{"formula": "reduced-density amorphous InGaZnO4 (ρ = 4.75 g cm⁻³)", "case": "O atom (bonded to 1 In and 2 Ga; 3.95 Å from the defect) at interstitial H (charge +1; as a hydroxyl; nearest metals Zn at 2.4 Å, In at 2.5 Å, Zn at 2.8 Å, Zn at 2.9 Å and Ga at 3.2 Å)", "xc": "LAK on r2SCAN geometries", "remark": "such values missed their lab check; a learned potential made the glass; includes a lasting rearrangement of the glass", "quadrupole coupling C_Q of ¹⁷O [MHz]": 5.68}